Calculated properties

HSE06 hybrid DFT run on oxygen vacancy in amorphous indium–tin oxide (In:Sn atomic ratio 5:1), site-averaged (remark: a learned potential made the glass; probably too shallow; leaves out levels buried in the valence band, so may be too shallow; some of its traps are shallow in r2SCAN, and may ionise in a larger cell) finished: occupied defect Kohn–Sham eigenvalue relative to the CBM, charge 0 = -0.64 eV